{"compound": "In on Si's site near the interface of pseudomorphic Si0.75Ge0.25 on Si(001)", "system": "2.1 Å from interface 1 on the Si0.75Ge0.25 side, site with 4 Si neighbors", "method": "r2SCAN", "remark": "one site in one model; shallow levels aren't counted", "charge state stable throughout the band gap of Si0.75Ge0.25 [e]": -1}
{"compound": "SiO2 on fully strained Si0.75Ge0.25(001) (a∥ = a_Si)", "system": "Si dangling bond (backed by two Si and one Ge, a model of the Pb1 centre) with added H near the interface, Si0.75Ge0.25 side of interface 1, d = 1.0 Å", "method": "r2SCAN", "remark": "one site in one model; shallow levels aren't counted; a lower structure may be missing", "charge state stable throughout the band gap of Si0.75Ge0.25 [e]": 0.00}